amorphous Si29Te39S32 by r2SCAN+rVV10 (remark: a learned potential made the glass) -> harmonic heat capacity (500 K) 0.348 J/(g K), harmonic heat capacity (600 K) 0.353 J/(g K)
amorphous Si8Se78Te14 by r2SCAN+rVV10 (remark: a learned potential made the glass) -> harmonic heat capacity (500 K) 0.299 J/(g K), harmonic heat capacity (600 K) 0.301 J/(g K)
tungsten-hafnium-boron glass (52 at.% W, 8 at.% Hf and 40 at.% B) by DFT (r2SCAN) (remark: a learned potential made the glass) -> harmonic heat capacity (100 K) 0.0986 J/(g K), harmonic heat capacity (150 K) 0.128 J/(g K), harmonic heat capacity (200 K) 0.148 J/(g K), harmonic heat capacity (250 K) 0.164 J/(g K), harmonic heat capacity (300 K) 0.176 J/(g K), harmonic heat capacity (400 K) 0.191 J/(g K)
amorphous As30Ge26Te44 by r2SCAN+rVV10 (remark: a learned potential made the glass) -> harmonic heat capacity (500 K) 0.252 J/(g K), harmonic heat capacity (600 K) 0.253 J/(g K)
Al25.1Hf11.7Si5O32.6N25.6 glass by r2SCAN+rVV10 (remark: a learned potential made the glass) -> harmonic heat capacity (500 K) 0.555 J/(g K), harmonic heat capacity (600 K) 0.583 J/(g K)
amorphous Co69Nb17Si14 by DFT (r2SCAN) (remark: a learned potential made the glass) -> harmonic heat capacity (500 K) 0.399 J/(g K), harmonic heat capacity (600 K) 0.403 J/(g K)
Ta19.6Bi12.5O67.8 glass by r2SCAN+rVV10 (remark: a learned potential made the glass) -> harmonic heat capacity (100 K) 0.128 J/(g K), harmonic heat capacity (150 K) 0.177 J/(g K), harmonic heat capacity (200 K) 0.216 J/(g K), harmonic heat capacity (250 K) 0.244 J/(g K), harmonic heat capacity (300 K) 0.265 J/(g K), harmonic heat capacity (400 K) 0.292 J/(g K)
non-crystalline cobalt-zirconium-boron (87 at.% Co, 7 at.% Zr and 6 at.% B) by DFT (r2SCAN) (remark: a learned potential made the glass; some cells are partly ordered) -> harmonic heat capacity (500 K) 0.413 J/(g K), harmonic heat capacity (600 K) 0.417 J/(g K)
IGO glass (Ga:In = 68:32) by r2SCAN+rVV10 (remark: a learned potential made the glass) -> harmonic heat capacity (100 K) 0.187 J/(g K), harmonic heat capacity (150 K) 0.276 J/(g K), harmonic heat capacity (200 K) 0.345 J/(g K), harmonic heat capacity (250 K) 0.397 J/(g K), harmonic heat capacity (300 K) 0.436 J/(g K), harmonic heat capacity (400 K) 0.486 J/(g K)
germanium-silicon-tellurium-selenium glass (12 at.% Ge, 21 at.% Si, 38 at.% Te and 29 at.% Se) by r2SCAN+rVV10 (remark: a learned potential made the glass) -> harmonic heat capacity (500 K) 0.281 J/(g K), harmonic heat capacity (600 K) 0.284 J/(g K)
Al26.9Mg9Zr4.9O59.2 glass by r2SCAN+rVV10 (remark: a learned potential made the glass) -> harmonic heat capacity (500 K) 0.903 J/(g K), harmonic heat capacity (600 K) 0.947 J/(g K)
non-crystalline cobalt-tantalum-boron (77 at.% Co, 12 at.% Ta and 11 at.% B) by DFT (r2SCAN) (remark: a learned potential made the glass) -> harmonic heat capacity (500 K) 0.350 J/(g K), harmonic heat capacity (600 K) 0.354 J/(g K)
melt-quenched amorphous bismuth zirconium oxide (Zr/(Bi+Zr) = 0.5) by r2SCAN+rVV10 (remark: a learned potential made the glass; the cells have voids) -> harmonic heat capacity (100 K) 0.146 J/(g K), harmonic heat capacity (150 K) 0.208 J/(g K), harmonic heat capacity (200 K) 0.254 J/(g K), harmonic heat capacity (250 K) 0.287 J/(g K), harmonic heat capacity (300 K) 0.310 J/(g K), harmonic heat capacity (400 K) 0.338 J/(g K)
arsenic-antimony-selenium glass (19 at.% As, 22 at.% Sb and 59 at.% Se) by r2SCAN+rVV10 (remark: a learned potential made the glass) -> harmonic heat capacity (500 K) 0.280 J/(g K), harmonic heat capacity (600 K) 0.282 J/(g K)
Ge21.2Bi12Si2.1O64.7 glass by r2SCAN+rVV10 (remark: a learned potential made the glass) -> harmonic heat capacity (500 K) 0.423 J/(g K), harmonic heat capacity (600 K) 0.439 J/(g K)
amorphous Ge48Te34Se18 by r2SCAN+rVV10 (remark: a learned potential made the glass) -> harmonic heat capacity (100 K) 0.204 J/(g K), harmonic heat capacity (150 K) 0.235 J/(g K), harmonic heat capacity (200 K) 0.249 J/(g K), harmonic heat capacity (250 K) 0.256 J/(g K), harmonic heat capacity (300 K) 0.260 J/(g K), harmonic heat capacity (400 K) 0.264 J/(g K)